DFT results

Q: What does DD-RSH-CAM give for Nb_Al in ordered Ga₀.₁₂₅Al₀.₈₇₅N (Cm) (alloy with ordered site occupancy, 4b crystallographic site with 4 adjacent nitrogen atoms, 1.89 Å away on average)?
A: The nearest-neighbor Nb-N distance (charge state +2) is 1.92 Å, the off-center displacement of Nb (charge state +2) is 0.05 Å, the nearest-neighbor Nb-N distance (charge state +1) is 1.97 Å, the off-center displacement of Nb (charge state +1) is 0.14 Å, the nearest-neighbor Nb-N distance (charge state 0) is 2.04 Å and the off-center displacement of Nb (charge state 0) is 0.23 Å.